According to HSE, monoclinic Al₄O₉Rh₂ (C2/m) has a formation energy per atom of -2.4 eV/atom. According to r²SCAN, tetragonal AlAs₂B (I4̄2d) has a formation energy per atom of -0.2 eV/atom.